Simulation summary

Within r²SCAN+rVV10, AlN, layered hexagonal, buckling suppressed by constraint, cation-site dopants Zn (8.33%) and Ti (8.33%) (film constrained in plane to the (0001) net of the wurtzite phase, equibiaxial strain -1%, alloy modeled by one Al40Zn4Ti4N48 SQS) (remark: not checked against measurements) is found to have a lattice parameter a of 3.106 Å and a cell length c of 4.518 Å.
polar Pca2₁ Hf0.5Zr0.5O2 containing Mg on 6.25% of cation sites together with compensating O-site vacancies on 3.12% of O sites ((111) film, equibiaxial strain -2%, one SQS realization, cell contents Hf15Zr15Mg2O62) was studied in DFT-LDA (remark: not checked against measurements), where its lattice parameter a equals 5.136 Å, its unit-cell edge b equals 4.978 Å and its cell length c equals 4.991 Å.
BaTiO3 in the perovskite structure with 6 Y and 6 Al substituting for Ba and Ti, respectively, per 8 f.u. (one SQS supercell, zero stress, Cc symmetry, apc ≤ bpc ≤ cpc) was studied in DFT-LDA (remark: not checked against measurements), where its lattice parameter a equals 3.723 Å, its cell parameter along the b axis equals 3.745 Å, its unit-cell dimension c equals 3.745 Å and its V/f.u. equals 52.22 Å^3.
Within DFT (PBEsol), Mg+Sn co-substituted rocksalt GaN (cation-site fractions: 4.17% Mg, 4.17% Sn) (no applied stress, one SQS realization with cell contents Ga44Mg2Sn2N48) (remark: not checked against measurements) is found to have a lattice parameter a of 4.243 Å.